{"formula": "Au3VSSe3", "sg": "R3m", "xc": "PBEsol", "remark": "without LO-TO splitting", "highest Γ-point phonon frequency [cm-1]": 367}
{"formula": "trigonal Ca2Ni3CuSnSi", "sg": "P3m1", "xc": "PBEsol", "remark": "without LO-TO splitting", "highest Γ-point phonon frequency [cm-1]": 297}
{"formula": "CuGe4", "sg": "P3121", "xc": "PBEsol", "remark": "without LO-TO splitting", "highest Γ-point phonon frequency [cm-1]": 199}
{"formula": "trigonal Ti10Si6C", "sg": "P-31m", "xc": "PET-OMat-S (machine-learned potential)", "remark": "without LO-TO splitting", "highest Γ-point phonon frequency [cm-1]": 550}